- surface-hydroxylated m-ZrO2(001) having 7.5 bridging hydroxyls (OH) per nm² and then taking up 0.9 HF/nm², 1.07 nm² cell: rev-vdW-DF2//r²SCAN+rVV10 vacuum-level shift ΔE_vac from the unmodified surface, with the slab-interior potential as reference 0.05 eV
- SiF3-OSiF3 + H2O + H3PO4 (aq), TS3 of Si-O hydrolysis, SiO2 cluster model, 3 further explicit waters, etchant at 1 mol/L, associative path; at this point: Si-O breaks and H transfer: ωB97M-V/SMD//B3LYP-D4 Wiberg bond index (WBI) for the Si-O bond to the departing group 0.21, charge of the central Si in Knizia's intrinsic atomic orbital scheme 2.07 e, IAO charge on the leaving O -0.97 e
- 3C-SiC (F-43m), Au on Si's site, 3C polytype, charge 0, spin 3/2, about Td symmetry, nucleus: Si with 4 C at 1.89 Å, 4.36 Å from the atom with the most spin, mean of 6 alike: PBEsol on HSE06 geometries Voronoi atomic spin population ρ 0.001 electrons
- clean wurtzite ZnO(10-10), surface Zn atom (bonded to 3 O, and to I of the adsorbate; 0.1 Å below the adsorbate-free surface's top heavy atom; one of 2 alike) beside reacted SiH2I2 (split into H2ISi (on O and Zn) and I (on Zn)), coverage 0.75 per nm²: PBEsol ΔSCF on r²SCAN+rVV10 geometries (remark: its lab check passed, but had no case like this; other products may be lower) Zn 2p3/2 binding energy shift relative to the substrate peak 0.72 eV
- interstitial fluorine at the (310)[001] Σ5 symmetric tilt grain boundary of L1₂ Al3Sc, one solute atom per 1.06 nm²: RPBE (remark: not checked against measurements; on the faces it's nearly two separate defects) Δ(2γ_int) per solute atom in the Rice-Wang model, solute at its most stable site on either fracture surface (negative = embrittling) -1.95 eV
- bare Si(100), with buckled dimers (p(2×2)), Ta atom (bonded to 4 N, and to Si of the surface) of intact adsorbed Ta(NtBu)(NEt2)3, coverage 0.42 per nm²: r²SCAN on r²SCAN+rVV10 geometries (remark: at best metastable, as a reacted form is lower; less sure, as electrons probably drifted into a level that the hole pulls down) final-state partial charge on Ta from Bader analysis, including the charge of the core hole 1.89 e, screening electrons gained by the adsorbate with the core hole (Bader count, which overstates charge transfer) 0.56
- Ni interstitial in a-Ta2O5, charge +1, Fermi level at mid-gap, mean over cells' lowest sites: r²SCAN+rVV10 on r²SCAN geometries (remark: not checked against measurements; a learned potential made the glass) solution energy referenced to bulk Ni 0.15 eV, solution energy relative to a free nickel atom -4.70 eV
- reaction Ti(CH3)2Cp2* + H* → Ti(CH3)Cp2* + CH4* on Si/Ti-terminated Ti5Si3(0001): rev-vdW-DF2 (remark: the program warned about an electronic state) length of the breaking Ti-C bond in the transition state 3.06 Å, forming C-H bond distance at the TS 1.34 Å, magnitude of the imaginary vibrational wavenumber at the saddle point, slab kept rigid 553 cm-1, ΔZPE‡ (forward) 0.02 eV
- CH3CCHNCH3 adsorbed on Al/Cu-terminated θ-CuAl2(101): optB88-vdW//rev-vdW-DF2 (remark: the same calculation in rev-vdW-DF2 missed its lab check; the surface itself rearranges) formation energy referenced to gas-phase CH4, NH3 and H2 3.39 eV
- ZrO2 (Pca2₁) doped with Ce at 12.5% of the cation sublattice, (111) film at 0% biaxial strain, one quasi-random Zr28Ce4O64 cell, uniform polarization reversal with oxygen crossing the cation planes, through Pbcm: HSE06 on r²SCAN+rVV10 geometries (remark: not checked against measurements) energy barrier for polarization reversal 164.4 meV per formula unit
- Si2Zr (Cmcm, #63), sulfur trapped by the zirconium vacancy, S next to 2 Si and 5 Zr, host Si displaced off the lattice sites, including the vacancy's formation, S taken from H2S with release of H2, removed Zr referred to the pure element: RPBE on rescaled r²SCAN geometries (remark: not checked against measurements) dissolution energy neglecting zero-point vibrations 4.67 eV, ΔE_sol (with r2SCAN ZPE correction) 4.58 eV
- wurtzite AlN, complex of zirconium replacing aluminum and hafnium replacing aluminum (Zr_Al–Hf_Al), charge -1, spin 1/2, about Cs symmetry, nucleus: N with 3 Al at 1.87 to 1.88 Å, 1 Hf at 2.14 Å and 1 Zr at 2.67 Å, 2.67 Å from the atom with the most spin: r²SCAN on HSE06 geometries (remark: in a test radical the isotropic part was over 25% off the all-electron value) isotropic part of the nitrogen-14 hyperfine tensor 4.25 MHz, ¹⁴N dipolar HFCC A_dip (A∥ = A_iso + 2A_dip) 1.68 MHz
- interstitial H in amorphous Sn-Zn oxide (Sn:Zn = 1:1), 155-atom sample no. 4: HSE06 + transition-state theory with r²SCAN prefactors (remark: a learned potential made the glass; the activation energy is too high, to judge by measurements on In-Ga-Zn oxides) log10 of the effective defect diffusivity in cm²/s at 200 °C, Fermi level at the conduction band minimum, including trapping at charge -1 -14.5
- BN (F-43m), interstitial Si, charge +2, no free-carrier scattering, 1e20 defects/cm³: PBEsol (partly with r²SCAN force constants) + T-matrix and Boltzmann transport (remark: the same calculation in r2SCAN missed its lab check on dopants that give free carriers; the defect's scattering is probably a little low; from a small supercell, whose images affect the defect strongly) κ_L (300 K, massless defect, IFC perturbation only) 255 W/mK
- amorphous ternary oxide containing indium and zinc in a mole ratio of 1 to 1, O atom (bonded to 2 In and 2 Zn; to 1 In and 2 Zn without the defect; 3.86 Å from the defect) at an O vacancy holding two H (charge +2; as one H on metal and a hydroxyl; the missing O was bonded to 3 In; nearest metals In at 1.9 Å, In at 2.3 Å, In at 2.7 Å, Zn at 3.3 Å and Zn at 3.4 Å): LAK on r²SCAN geometries (remark: such values missed their lab check; a learned potential made the glass; includes a lasting rearrangement of the glass; the sign means little, as η is near 1) NQCC C_Q for ¹⁷O 2.35 MHz
- adsorbate-free β-Ga2O3(010), C atom (bonded to O and 2 C, and to O of the surface) of intact adsorbed hexafluoroacetylacetone (enol), coverage 0.73 per nm²: r²SCAN on r²SCAN+rVV10 geometries (remark: the surface is metastable, as it has a lower form; at best metastable, as a reacted form is lower; a bond of the surface opens) Bader effective charge of carbon in the ground state 1.17 e, final-state partial charge on C from Bader analysis, including the charge of the core hole 0.02 e, screening electrons gained by the adsorbate with the core hole (Bader count, which overstates charge transfer) 0.69